formula, symmetry, case, method, remark, calculated energy gap [eV]
rhombohedral Fe3MnNi, R3m, "(11-20) face, 6.1 Å thick", PBEsol, doubtful, 0.0